DFT results

triclinic K3Fe2S4 in P1 was studied in DFT (r2SCAN), where its maximum magnetic moment on an individual atom equals 3.37 μB, its net magnetization equals 0.00 T and its energy by which FM order is favored over the best competing order equals -185 meV per magnetic atom.
Within r2SCAN+rVV10, monoclinic Sn2P2S6 in Pc is found to have a crystal density of 3.50 g/cm3, a decomposition energy ΔE_d (compound minus competing phases) of -26 meV atom⁻¹ and an atomisation energy per atom of 3.68 eV per atom. As measured, Sn2P2S6 (Pc) has a density of 3.54 g/cm³ (298 K).
cubic Rb2KAlF6 in Fm-3m was studied in hybrid DFT (HSE06), where its ΔE_f equals -3.3 eV per atom.
Within DFT (r2SCAN), hexagonal Lu3CuAu2In3 in P-62m is found to have a K_0 of 97 GPa.
double perovskite La2MgSnO6 was studied in DFT (r2SCAN), where its crystal density equals 6.61 g/cm3, its decomposition energy ΔE_d (compound minus competing phases) equals -13 meV atom⁻¹ and its atomisation energy per atom equals 6.06 eV per atom.
orthorhombic BAsO4 in C2221 was studied in hybrid DFT (HSE06), where its theoretical bandgap equals 6.3 eV.
Within r2SCAN+rVV10, monoclinic SiH2S in C2/m is found to have a theoretical E_g^dir of 3.85 eV.
trigonal Mg4ZnS5 in P3m1 was studied in hybrid DFT (HSE06), where its theoretical bandgap equals 2.6 eV.
Within DFT (PBEsol), triclinic K2Ba2W3O12 in P1 is found to have an atomic volume of 20 Å^3/atom.
Within r2SCAN+U, Mn2MoO5 in C2/m is found to have a ΔE_f of -2.0 eV per atom.
Bi4Mn2Fe2O11 in P1 was studied in DFT (r2SCAN), where its crystal density equals 7.95 g/cm3 and its atomisation energy per atom equals 4.44 eV per atom.
Within r2SCAN+U with independent particles and r2SCAN+U's gap, where absorption reaches 1 per μm, triclinic Na2NiFeO4 in P-1 (gap: own, wavelength: 589, thickness: 500) (remark: by direct transitions alone, 0.19 eV above the indirect gap) is found to have a photon energy at which the absorption coefficient reaches 1 μm⁻¹ of 0.95 eV.